Calculated properties

ilmenite-type CaSnO3 was studied in r2SCAN+rVV10, where its ΔH_f equals -2.56 eV per atom.

Within r²SCAN, the (001) surface of orthorhombic LaMgNi2 (Pmma, no. 51) (no spin) is found to have a surface energy γ of 0.68 J/m^2.

Interstitial O in CaF2 (Pnma) was studied in the study of a defect (r2SCAN, against HSE06's band edges), where its ΔH_f of the defect at E_F = E_VBM + E_g/2 in its most favorable growth limit equals 3.62 eV and its ΔE_f of the interstitial (E_F at mid-gap, μ of the pure element) equals 2.52 eV.

Within r2SCAN+rVV10, InTa2Se4 (P63/mmc) is found to have a net spin moment of 0.00 μB per atom.